According to HSE06, a neutral molybdenum-on-silicon antisite (10-fold site) in tetragonal Mo3Si4 (space group I4/mmm, no. 139) (Mo-rich case, periodic cell with 35 atoms) (remark: doubtful: it includes the strain energy of another functional's geometry) has a formation energy of 1.99 eV. According to PET-MAD-S 1.6 (machine-learned potential), a neutral nitrogen interstitial defect in tetragonal ZrTa2Nb3 (space group P4/mmm, no. 123) (24-atom cell, μ_i = μ_i(pure element)) has a formation energy of -3.78 eV.